ThTlF₅ (Cmcm) was studied in HSE, where its computed Eg^dir equals 6.31 eV.